HfZrO4 (HZO) (#4), Sr on the Zr site, ordered alloy, chemical potentials referenced to the elemental phases / HSE06 (remark: a hybrid suits this metal reservoir poorly; not checked against measurements) / formation energy with Fermi level in mid gap: 4.20 eV / most stable charge with Fermi level in mid gap: -2 e / formation energy with Fermi level at valence band top (charge +2): 6.22 eV / formation energy with Fermi level at valence band top (charge 0): 7.70 eV / formation energy with Fermi level at valence band top (charge -2): 9.93 eV
Al(C2H5)2(Cp)* ⟶ Al(C2H5)2* + (Cp)* on Al/Ir-terminated IrAl (110) / r2SCAN+rVV10//rev-vdW-DF2 (remark: the same calculation in rev-vdW-DF2 missed its lab check; an adsorbate's ring lies on the surface, and has nearly left its metal) / activation barrier from the adsorbed reactant: 1.04 eV